Simulation summary

crystal & symmetry & case & theory & remark & surface formation energy [J m⁻²] \\
\hline
Hf2ZrCN2 & P-3m1 & (10-10) surface, 5.6 Å film & optB88-vdW & doubtful: it includes the strain energy of another functional's geometry & 3.08 \\
HfZrCrN$_{3}$(110) surface & No. 107 & film 9.0 angstroms in thickness & PET-OMat-S (machine-learned potential) & - & 1.01 \\
B2 TiZn & Pm-3m & (110) surface, 6.6 Å film & GGA-PBE & doubtful: it includes the strain energy of another functional's geometry & 1.83 \\
PtCuAl3 & P3m1 & (11-20) surface, 6.4 Å film & GGA-PBE & - & 1.19 \\
RbAuO2 & Cmcm & (100) surface, 7.1 Å film & SevenNet-l3i5+D3(BJ) (machine-learned potential) & - & 0.32 \\
Ag$_{3}$AuS$_{2}$(0001) surface & No. 155 & film 11.0 angstroms in thickness & GGA-PBEsol & doubtful: it includes the strain energy of another functional's geometry & 0.78 \\
Co$_{2}$SbAsSe$_{2}$(001) surface & No. 4 & film 11.6 angstroms in thickness & DFT-LDA & doubtful: it includes the strain energy of another functional's geometry & 1.37 \\
ordered In$_{0.5}$Ga$_{0.5}$N(11-20) surface & No. 156 & film 10.1 angstroms in thickness & WC & doubtful: it includes the strain energy of another functional's geometry & 1.39 \\
MgAgAs-type LuAuSn(110) surface & - & film 9.3 angstroms in thickness & GGA-PBE & doubtful: it includes the strain energy of another functional's geometry & 1.32 \\
TiMoN$_{2}$(10-10) surface & No. 164 & film 5.0 angstroms in thickness & GGA-PBE & - & 1.77 \\
InGa$_{2}$AsSb$_{2}$(11-20) surface & No. 156 & film 4.4 angstroms in thickness & BLYP & doubtful: it includes the strain energy of another functional's geometry & 0.17 \\
Sn$_{4}$GeS$_{3}$Te$_{2}$(010) surface & No. 160 & film 4.2 angstroms in thickness & MACE-MPA-0 (machine-learned potential) & - & 0.10 \\